Simulation summary

SnCa₂Sr₂S₅ in C2/m, gap: G0W0 by the Bethe-Salpeter equation (on r2SCAN's bands) -> splitting between the lowest singlet exciton and the first bright exciton 0.000 meV, E(first non-dark singlet) − E(S_1) 0.000 meV